## CsKPO3F (Pnma)
DFT (LDA) results
remark: doubtful: it includes the strain energy of another functional's geometry
formation energy referenced to the Pnma phases of K2PO3F and Cs2PO3F: 4.754 meV per atom

## cubic AlP(110) surface, film 3.9 angstroms in thickness
r2SCAN+D3(BJ) results
remark: doubtful: it includes the strain energy of another functional's geometry
E_surf: 0.95 J m⁻²

## orthorhombic SnSiO4(100) surface (Pmn2_1, #31), film 7.4 angstroms in thickness
SevenNet-l3i5 (machine-learned potential) results
E_surf: 1.28 J m⁻²

## cubic Ir3Al (Pm-3m, #221), neutral Ir-on-Al antisite, Ir-rich limit, 32-atom supercell
DFT (LDA) results
remark: doubtful: it includes the strain energy of another functional's geometry
formation enthalpy: -0.64 eV

## monoclinic InAlP2(010) surface (Cm, #8), film 6.0 angstroms in thickness
DFT-PBEsol results
IP: 5.64 eV

## monoclinic InNbSe2Te2 (P2/m, #10), I substitutional on Te, doped with 25% iodine
DFT-r2SCAN results
DOS near E_F (about ±0.4 eV): 0.381 states/eV per atom

## monoclinic Ni3In2Sb2 (C2/m, #12)
DFT-PBE results
computed energy gap: 0.00 eV

## Ti5Ge3 (P63/mcm), neutral O interstitial, 32-atom cell, Ge-rich
DFT-PBEsol results
formation enthalpy: -5.72 eV

## monoclinic HfTiS2Se2 (Pm, #6), nanosheet, 2 ML
PBE+D3(BJ) results
remark: doubtful
workfunction: 5.35 eV

## tetragonal FePt4Ni3 (P-4m2, #115), neutral Fe vacancy, 32-atom cell, chemical potentials of the pure elements
MACE-MPA-0 (machine-learned potential) results
formation enthalpy: 1.62 eV

## NbW2 (Fmmm), (010) surface, 11.4 Å film
DFT-PBE results
mean NN distance: 2.740 angstrom
z_max − z_min of the slab's atomic positions: 9.177 angstrom
min. internuclear distance: 2.705 angstrom

## monoclinic HfVO4(010) surface (Pc, #7), film 9.9 angstroms in thickness
DFT-PBE results
maximum site-projected spin moment: 1.064 μB